Computed values

We ran ωB97M-V//ωB97X-D3(BJ) on the gas-phase ion-pair formation e⁻ + SeOF → SeO⁺ + F⁻ + e⁻ (remark: not checked against measurements) and found that its thermodynamic energy threshold E_thr at 0 K is 10.07 eV.
When the AlBr2 + H⁺ + 2e⁻ channel in the electron ionization of gas-phase AlHBr2 is calculated with CCSD(T)//ωB97X-D3(BJ) (remark: not checked against measurements), the thermodynamic energy threshold E_thr at 0 K is 17.12 eV.
When the gas-phase dissociative ionization e⁻ + HfEt(NMe2) → Hf(NMe2)⁺ + C2H5 + 2 e⁻ is calculated with B2GP-PLYP-D3(BJ)//ωB97X-D3(BJ) (remark: not checked against measurements; the spin-orbit correction may lower a closed shell slightly too much), the thermodynamic energy threshold E_thr at 0 K is 8.62 eV.
When the gas-phase ion-pair formation e⁻ + AlH(nPr) → AlH⁻ + nPr⁺ (rearranged) + e⁻ is calculated with B2GP-PLYP-D3(BJ)//ωB97X-D3(BJ) (remark: not checked against measurements), the thermodynamic energy threshold E_thr at 0 K is 8.83 eV.
When the electron-attachment-induced cleavage of vapor-phase HOCl into neutral ClO and the atomic hydrogen anion is calculated with PBE0-D3(BJ)//ωB97X-D3(BJ) (remark: not checked against measurements), the thermodynamic energy threshold E_thr at 0 K is 3.22 eV.
We ran ωB97M-V//ωB97X-D3(BJ) on electron-impact ion-pair formation from gas-phase SiHBr giving SiH⁺ and Br⁻ (remark: not checked against measurements) and found that its thermodynamic energy threshold E_thr at 0 K is 8.25 eV.
When the gas-phase dissociative electron attachment e⁻ + InH(NMe3) → InH⁻ + NMe3 is calculated with ωB97M-V//ωB97X-D3(BJ) (remark: not checked against measurements), the thermodynamic energy threshold E_thr at 0 K is 0.26 eV.
We ran r2SCAN-D4//ωB97X-D3(BJ) on the gas-phase dissociative ionization e⁻ + PH2Me → PH2⁺ + CH3 + 2 e⁻ (remark: not checked against measurements) and found that its thermodynamic energy threshold E_thr at 0 K is 12.91 eV.
We ran r2SCAN-D4//ωB97X-D3(BJ) on the gas-phase dissociative electron attachment e⁻ + Ir(acac)(cod) → Ir(cod)⁻ + acac (acac: acetylacetonato, cod: 1,5-cyclooctadiene) (remark: not checked against measurements) and found that its thermodynamic energy threshold E_thr at 0 K is 4.60 eV.
We ran r2SCAN-D4//ωB97X-D3(BJ) on the gas-phase dissociative electron attachment e⁻ + MoCl4(PMe3)2 → MoCl3(PMe3)2 + Cl⁻ (remark: not checked against measurements) and found that its thermodynamic energy threshold E_thr at 0 K is -0.22 eV.
When the MoCl2Br + Cl⁺ + 2e⁻ channel in the electron ionization of gas-phase MoCl3Br is calculated with r2SCAN-D4//ωB97X-D3(BJ) (remark: not checked against measurements), the thermodynamic energy threshold E_thr at 0 K is 16.70 eV.
We ran ωB97M-V//ωB97X-D3(BJ) on the SnCl2(NH2) + Cl⁺ + 2e⁻ channel in the electron ionization of gas-phase SnCl3(NH2) (remark: not checked against measurements) and found that its thermodynamic energy threshold E_thr at 0 K is 16.60 eV.